First-principles data

According to BEEF-vdW, the (11-20) surface of Sc2PBi (R-3m) (7.6 Å film) (remark: doubtful: it includes the strain energy of another functional's geometry) has a surface energy of 1.08 J m-2.

According to DFT-LDA, a neutral interstitial Li atom in InSc5YN7 (Cm) (28-site supercell, all Δμ = 0 relative to the elemental phases) (remark: doubtful: it includes the strain energy of another functional's geometry) has a formation energy E_f of 1.62 eV.

According to DFT (PBEsol), the (0001) surface of Ag3Sn (P63/mmc) (4.7 Å film) has a surface energy of 0.79 J m-2.

According to r2SCAN meta-GGA, Hg substituting for In in YScInAl (P4mm) (1 in 8) has an electronic density of states near the Fermi level (within about 0.4 eV) of 0.567 states/eV per atom.

According to MGGAC, the (11-20) face of Ni2YMgSi2 (P-3m1) (4.0-Å-thick slab) has an electronic density of states near the Fermi level (within about 0.2 eV) of 0.665 states/eV per atom.

According to r2SCAN+rVV10, a neutral S vacancy (next to 1 Nb and 2 V) in a sheet of NbMoVS6 (27-atom supercell) has a work function of 5.87 eV.

According to HSE12s, the (11-20) surface of ZrNbRuC (P-6m2) (4.7 Å film) has a work function of 3.40 eV.

According to HISS, a neutral Sn vacancy (next to 5 S and 1 Te) in a sheet of Sn2S3Te (36-atom supercell) (remark: doubtful) has a calculated largest energy gap near the Fermi level of 1.082 eV.

At the vdW-DF3-opt1 level, a (001) film of La2Au4Ag3 (about 7 Å thick (on the ordered crystal's own axes), with Zn for the outermost Au) shows a work function of 3.89 eV.

According to PET-OMAD-S (machine-learned potential), Li3Cu2Au4 (C2/m) has an average volume per atom of 14.4 Å^3/atom.

According to SCAN+rVV10, TaSiGe (Fmm2) (remark: doubtful: it includes the strain energy of another functional's geometry) has a formation energy referenced to the I4/mmm phases of TaGe2 and TaSi2 of 13.42 meV per atom.

According to r2SCAN meta-GGA, Si substituting for Al (site 5 of 6) in InGaAl6N8 (P3m1) (16.7% Si) (remark: doubtful) has a calculated largest energy gap near the Fermi level of 0.605 eV.